Calculated properties

AlGeS in R-3m, holes; HSE06 + spin-orbit coupling; thermoelectric power (TEP) at 600 K with doping of 1e+18 per cubic centimetre: 478 μV K⁻¹; thermoelectric power (TEP) at 600 K with doping of 1e+19 per cubic centimetre: 284 μV K⁻¹; thermoelectric power (TEP) at 600 K with doping of 1e+20 per cubic centimetre: 122 μV K⁻¹
LaSi3N5 in P212121, holes; r²SCAN + spin-orbit coupling; thermoelectric power (TEP) at 600 K with doping of 1e+18 per cubic centimetre: 749 μV K⁻¹; thermoelectric power (TEP) at 600 K with doping of 1e+19 per cubic centimetre: 551 μV K⁻¹; thermoelectric power (TEP) at 600 K with doping of 1e+20 per cubic centimetre: 354 μV K⁻¹; thermoelectric power (TEP) at 600 K with doping of 1e+21 per cubic centimetre: 165 μV K⁻¹
Ba8In8O19 in Cm, holes; r²SCAN + spin-orbit coupling (remark: The holes are so heavy that they may hop rather than move in bands, which the calculation assumes); thermoelectric power (TEP) at 600 K with doping of 1e+18 per cubic centimetre: 756 μV K⁻¹; thermoelectric power (TEP) at 600 K with doping of 1e+19 per cubic centimetre: 558 μV K⁻¹; thermoelectric power (TEP) at 600 K with doping of 1e+20 per cubic centimetre: 360 μV K⁻¹; thermoelectric power (TEP) at 600 K with doping of 1e+21 per cubic centimetre: 170 μV K⁻¹
TlCu3Se2 in C2/m, p-type transport; r²SCAN + spin-orbit coupling (remark: The undoped crystal's own electrons and holes change the coefficient by 10 μV/K or more up to 10¹⁹ per cm³ at 300 K, up to 10²⁰ at 600 K and up to 10²⁰ at 900 K, and the second set's often at heavier doping and lower temperature too. Those values, of which some even have their sign reversed, hang on the gap, and on giving electrons and holes the same relaxation time. r2SCAN usually makes a gap too narrow. HSE06 gives these bands a gap of 0.62 eV); thermoelectric power (TEP) at 600 K with doping of 1e+18 per cubic centimetre: -77 μV K⁻¹; thermoelectric power (TEP) at 600 K with doping of 1e+19 per cubic centimetre: -10 μV K⁻¹; thermoelectric power (TEP) at 600 K with doping of 1e+20 per cubic centimetre: 203 μV K⁻¹; thermoelectric power (TEP) at 600 K with doping of 1e+21 per cubic centimetre: 93 μV K⁻¹
InAl2N3 in Cmc21, holes; r²SCAN + spin-orbit coupling; thermoelectric power (TEP) at 600 K with doping of 1e+18 per cubic centimetre: 794 μV K⁻¹; thermoelectric power (TEP) at 600 K with doping of 1e+19 per cubic centimetre: 596 μV K⁻¹; thermoelectric power (TEP) at 600 K with doping of 1e+20 per cubic centimetre: 402 μV K⁻¹; thermoelectric power (TEP) at 600 K with doping of 1e+21 per cubic centimetre: 221 μV K⁻¹
Ge3TeSe2 in P3m1, conduction-band electrons; r²SCAN + spin-orbit coupling (remark: The undoped crystal's own electrons and holes change the coefficient by 10 μV/K or more up to 10¹⁸ per cm³ at 600 K and up to 10¹⁹ at 900 K, and the second set's often at heavier doping and lower temperature too. Those values hang on the gap, and on giving electrons and holes the same relaxation time. r2SCAN usually makes a gap too narrow. HSE06 gives these bands a gap of 0.55 eV); thermoelectric power (TEP) at 600 K with doping of 1e+18 per cubic centimetre: -324 μV K⁻¹; thermoelectric power (TEP) at 600 K with doping of 1e+19 per cubic centimetre: -330 μV K⁻¹; thermoelectric power (TEP) at 600 K with doping of 1e+20 per cubic centimetre: -159 μV K⁻¹; thermoelectric power (TEP) at 600 K with doping of 1e+21 per cubic centimetre: -86 μV K⁻¹
MgP2 in P4_32_12, p-type transport; HSE06 + spin-orbit coupling; thermoelectric power (TEP) at 600 K with doping of 1e+18 per cubic centimetre: 735 μV K⁻¹; thermoelectric power (TEP) at 600 K with doping of 1e+19 per cubic centimetre: 536 μV K⁻¹; thermoelectric power (TEP) at 600 K with doping of 1e+20 per cubic centimetre: 339 μV K⁻¹; thermoelectric power (TEP) at 600 K with doping of 1e+21 per cubic centimetre: 151 μV K⁻¹
OsSbSe in P2_1/c, p-type transport; HSE06 + spin-orbit coupling; thermoelectric power (TEP) at 600 K with doping of 1e+18 per cubic centimetre: 730 μV K⁻¹; thermoelectric power (TEP) at 600 K with doping of 1e+19 per cubic centimetre: 531 μV K⁻¹; thermoelectric power (TEP) at 600 K with doping of 1e+20 per cubic centimetre: 336 μV K⁻¹; thermoelectric power (TEP) at 600 K with doping of 1e+21 per cubic centimetre: 152 μV K⁻¹
CaBe2P2 in P-3m1, p-type transport; HSE06 + spin-orbit coupling; thermoelectric power (TEP) at 600 K with doping of 1e+18 per cubic centimetre: 532 μV K⁻¹; thermoelectric power (TEP) at 600 K with doping of 1e+19 per cubic centimetre: 336 μV K⁻¹; thermoelectric power (TEP) at 600 K with doping of 1e+20 per cubic centimetre: 157 μV K⁻¹; thermoelectric power (TEP) at 600 K with doping of 1e+21 per cubic centimetre: 53 μV K⁻¹
CuAlTeSe in Cc, p-type transport; HSE06 + spin-orbit coupling; thermoelectric power (TEP) at 600 K with doping of 1e+18 per cubic centimetre: 579 μV K⁻¹; thermoelectric power (TEP) at 600 K with doping of 1e+19 per cubic centimetre: 385 μV K⁻¹; thermoelectric power (TEP) at 600 K with doping of 1e+20 per cubic centimetre: 216 μV K⁻¹; thermoelectric power (TEP) at 600 K with doping of 1e+21 per cubic centimetre: 101 μV K⁻¹
Sr2HfZrO6 in Fm-3m, conduction-band electrons; HSE06 + spin-orbit coupling; thermoelectric power (TEP) at 600 K with doping of 1e+18 per cubic centimetre: -601 μV K⁻¹; thermoelectric power (TEP) at 600 K with doping of 1e+19 per cubic centimetre: -404 μV K⁻¹; thermoelectric power (TEP) at 600 K with doping of 1e+20 per cubic centimetre: -219 μV K⁻¹; thermoelectric power (TEP) at 600 K with doping of 1e+21 per cubic centimetre: -83 μV K⁻¹
BiCdS2Br in C2/m, p-type transport; HSE06 + spin-orbit coupling; thermoelectric power (TEP) at 600 K with doping of 1e+18 per cubic centimetre: 716 μV K⁻¹; thermoelectric power (TEP) at 600 K with doping of 1e+19 per cubic centimetre: 518 μV K⁻¹; thermoelectric power (TEP) at 600 K with doping of 1e+20 per cubic centimetre: 325 μV K⁻¹; thermoelectric power (TEP) at 600 K with doping of 1e+21 per cubic centimetre: 148 μV K⁻¹
Cd2GeSiAs4 in I-4, electrons; r²SCAN + spin-orbit coupling (remark: The undoped crystal's own electrons and holes change the coefficient by 10 μV/K or more up to 10¹⁸ per cm³ at 900 K, and the second set's often at heavier doping and lower temperature too. Those values hang on the gap, and on giving electrons and holes the same relaxation time. r2SCAN usually makes a gap too narrow. HSE06 gives these bands a gap of 1.01 eV); thermoelectric power (TEP) at 600 K with doping of 1e+18 per cubic centimetre: -237 μV K⁻¹; thermoelectric power (TEP) at 600 K with doping of 1e+19 per cubic centimetre: -107 μV K⁻¹; thermoelectric power (TEP) at 600 K with doping of 1e+20 per cubic centimetre: -93 μV K⁻¹
SrAg2Te2 in P-3m1, conduction-band electrons; HSE06 + spin-orbit coupling; thermoelectric power (TEP) at 600 K with doping of 1e+18 per cubic centimetre: -337 μV K⁻¹; thermoelectric power (TEP) at 600 K with doping of 1e+19 per cubic centimetre: -157 μV K⁻¹; thermoelectric power (TEP) at 600 K with doping of 1e+20 per cubic centimetre: -52 μV K⁻¹
olivine-type Mg2SiS4 in Pnma, electrons; HSE06 + spin-orbit coupling; thermoelectric power (TEP) at 600 K with doping of 1e+18 per cubic centimetre: -504 μV K⁻¹; thermoelectric power (TEP) at 600 K with doping of 1e+19 per cubic centimetre: -309 μV K⁻¹; thermoelectric power (TEP) at 600 K with doping of 1e+20 per cubic centimetre: -142 μV K⁻¹; thermoelectric power (TEP) at 600 K with doping of 1e+21 per cubic centimetre: -63 μV K⁻¹
LuSF in R-3m, conduction-band electrons; HSE06 + spin-orbit coupling; thermoelectric power (TEP) at 600 K with doping of 1e+18 per cubic centimetre: -621 μV K⁻¹; thermoelectric power (TEP) at 600 K with doping of 1e+19 per cubic centimetre: -423 μV K⁻¹; thermoelectric power (TEP) at 600 K with doping of 1e+20 per cubic centimetre: -231 μV K⁻¹; thermoelectric power (TEP) at 600 K with doping of 1e+21 per cubic centimetre: -81 μV K⁻¹